trigonal Fe2NCl (P3m1)
functional: DFT (PBEsol)
density: 5.238 g/cm³
mean distance to the nearest neighbour: 1.964 Å
lattice constant a: 3.145 Å
lattice constant c: 5.964 Å
mean distance from the Fe site to its first shell of neighbours: 1.820 Å